Calculated properties

| Crystal | Case | Method | Remark | Net Mo growth per cycle (300 °C) [atoms/nm²] | Net Si growth per cycle (300 °C) [atoms/nm²] |
|---|---|---|---|---|---|
| thermal MoF5/SiH2I2 ALD of MoSi2 on tetragonal MoSi2(110) with Mo/Si termination | doses: 10 Pa for 2 s then 100 Pa for 10 s, with 5 s purges | a mean-field microkinetic model on r²SCAN+rVV10//rev-vdW-DF2 (worse than guessing on published processes) | this model missed its lab check; growth from the precursor alone may be false; some by-products' volatility is assumed; self-limited growth; the amount may depend on the film's assumed reach; the outcome rests on a by-product's vapour pressure, which is very unsure | 5.0 | 10 |